Simulation summary

PBEsol run on Ti4C2SbP [P-6m2], (11-20) surface, 4.8 Å film finished: electronic density of states near the Fermi level (within about 0.2 eV) = 0.589 states/eV per atom
HSEsol run on FeTaZr2, thin (110)-oriented layer, about 9 Å thick finished: electronic density of states near the Fermi level (within about 0.2 eV) = 0.530 states/eV per atom, spin polarization ratio near the Fermi energy = -14.93 %
PBEsol run on PdScSi, thin (11-20)-oriented layer, about 11 Å thick (on the ordered crystal's own axes), with Ni for the outermost Pd finished: electronic density of states near the Fermi level (within about 0.2 eV) = 0.556 states/eV per atom
PBEsol run on AlCa2F8, thin (100)-oriented layer, about 13 Å thick (on the ordered crystal's own axes) finished: electronic density of states near the Fermi level (within about 0.2 eV) = 1.018 states/eV per atom
HISS run on CuRh5 (010) surface [C2/m, No. 12], 7.5 Å film finished: electronic density of states near the Fermi level (within about 0.2 eV) = 0.804 states/eV per atom
SOGGA run on Cu4PdY5 [P4/mmm, No. 123] finished: electronic density of states near the Fermi level (within about 0.2 eV) = 0.655 states/eV per atom
HSE06 run on La2Sc2Ge2N [I4/mmm], (100) surface, 4.4 Å film finished: electronic density of states near the Fermi level (within about 0.2 eV) = 0.751 states/eV per atom
HSE06 run on Ti2Ru3Ga [P4/mmm], (101) surface, 11.5 Å film finished: electronic density of states near the Fermi level (within about 0.2 eV) = 0.324 states/eV per atom